Simulation summary

We ran r2SCAN+U on NiO$_6$Sr$_4$ (space group R$\bar{3}$c) and found that its Ni 3d orbital occupancy per atom is 8.0, its barycentre of the filled part of the Ni 3d band referenced to the valence band edge E$_v$ is -3.33 eV, its O 2p orbital occupancy per atom is 5.2 and its barycentre of the filled part of the O 2p band referenced to the valence band edge E$_v$ is -1.40 eV.

When AsFe$_2$Te$_3$ (space group Pm) is calculated with r2SCAN, the Te 5s orbital occupancy per atom is 1.8, the normalized first moment of the occupied Te 5s projected density of states about E$_F$ is -12.08 eV, the Te 5p orbital occupancy per atom is 4.1 and the normalized first moment of the occupied Te 5p projected density of states about E$_F$ is -3.97 eV.

We ran r2SCAN on Hf$_2$Rh$_3$Zn (space group P$\bar{3}$m1) and found that its Hf 5d orbital occupancy per atom is 2.9, its normalized first moment of the occupied Hf 5d projected density of states about E$_F$ is -3.52 eV, its Rh 4d orbital occupancy per atom is 8.4, its normalized first moment of the occupied Rh 4d projected density of states about E$_F$ is -3.35 eV, its Zn 3d orbital occupancy per atom is 10 and its normalized first moment of the occupied Zn 3d projected density of states about E$_F$ is -7.50 eV.

When BaLa$_5$S$_6$ (space group C2/m) is calculated with r2SCAN+rVV10, the Ba 5p orbital occupancy per atom is 5.9, the normalized first moment of the occupied Ba 5p projected density of states about E$_F$ is -13.79 eV, the La 5d orbital occupancy per atom is 2.1, the La 4f orbital occupancy per atom is 0.2, the normalized first moment of the occupied La 4f projected density of states about E$_F$ is -2.59 eV and the S 3p orbital occupancy per atom is 4.6.

When BO$_6$Sc$_3$ (space group Cmc2$_1$) is calculated with r2SCAN, the Sc 3d orbital occupancy per atom is 1.2, the barycentre of the filled part of the Sc 3d band referenced to the valence band edge E$_v$ is -2.80 eV, the B 2p orbital occupancy per atom is 1.0, the barycentre of the filled part of the B 2p band referenced to the valence band edge E$_v$ is -4.84 eV, the O 2p orbital occupancy per atom is 5.0 and the barycentre of the filled part of the O 2p band referenced to the valence band edge E$_v$ is -2.50 eV.

When Te$_4$ThTl$_4$ (space group C2/m) is calculated with r2SCAN+rVV10, the Tl 6s orbital occupancy per atom is 1.8, the barycentre of the filled part of the Tl 6s band referenced to the valence band edge E$_v$ is -4.87 eV, the Tl 6p orbital occupancy per atom is 1.1, the Th 6d orbital occupancy per atom is 2.4, the Th 5f orbital occupancy per atom is 0.6 and the barycentre of the filled part of the Th 5f band referenced to the valence band edge E$_v$ is -1.06 eV.

When CdIn$_6$K (space group P4/mmm) is calculated with r2SCAN, the K 3p orbital occupancy per atom is 6.0, the normalized first moment of the occupied K 3p projected density of states about E$_F$ is -15.25 eV, the Cd 4d orbital occupancy per atom is 9.9, the normalized first moment of the occupied Cd 4d projected density of states about E$_F$ is -9.45 eV, the In 5s orbital occupancy per atom is 1.2 and the normalized first moment of the occupied In 5s projected density of states about E$_F$ is -5.46 eV.

We ran r2SCAN on BiEu$_2$O$_6$V (space group Cmc2$_1$) and found that its Bi 6p orbital occupancy per atom is 1.4, its barycentre of the filled part of the Bi 6p band referenced to the valence band edge E$_v$ is -6.14 eV, its V 3d orbital occupancy per atom is 3.0, its barycentre of the filled part of the V 3d band referenced to the valence band edge E$_v$ is -6.01 eV, its O 2p orbital occupancy per atom is 4.8 and its barycentre of the filled part of the O 2p band referenced to the valence band edge E$_v$ is -5.33 eV.